monoclinic HfO2 (P21/c), Nb on Hf's site next to Si on Hf's site, charge -1, spin 1, about C1 symmetry, nucleus: Hf with 7 O at 2.04 to 2.27 Å, 3.3 Å from the atom with the most spin by HSE06 hybrid DFT (remark: hardly checked against measurements for such a metal; the isotropic part lacks core polarization) -> smallest-magnitude principal value of the ¹⁷⁷Hf hyperfine tensor 3.57 MHz, ¹⁷⁷Hf principal hyperfine coupling constant (middle by magnitude) 3.90 MHz, ¹⁷⁷Hf HFC principal value A_ii (greatest in magnitude) 4.21 MHz